Simulation summary

PBEsol + defect scattering theory predicts that a Si-on-Hf antisite defect (SiHf) in Hf1 Si1 (No. 62) (remark: not checked against measurements; only the initial slope, as a whole at.% may add far less; spin-orbit coupling would change it) has a direction-averaged residual resistivity per atomic percent in the dilute limit of 51.5 μΩ cm per at.%.
RPBE ΔSCF on r2SCAN+rVV10 geometries predicts that a C atom (bonded to 3 H and C; one of 4 alike) of intact adsorbed SiH3(NiPr2) on bare Ru(0001) surface (0.99 nm⁻² coverage) (remark: not checked against measurements; at best metastable, as a reacted form is lower) has a C 1s binding energy shift with respect to C bound to 3 H and another C in gaseous SiH3(NiPr2) (adsorbate-free surface's work function added) of -1.25 eV.